First-principles data

compound  symmetry  theory  modulus of rigidity [GPa]  Young's modulus [GPa]
LiCN  Cmcm  r²SCAN  78  188
YScO3  R3c  r²SCAN  78  200
BeAl2TeSe3  P1  r2SCAN+rVV10  31  77
AlV2O4  Imma  r2SCAN+U  117  285
ZnSO3·5H2O  P1  r2SCAN+rVV10  18  47
LaAuGe  P63mc  r²SCAN  43  110
Mg2MoCr3C2  P63/mmc  r²SCAN  81  191
Ta2V4InSn  P4/mmm  r²SCAN  70  181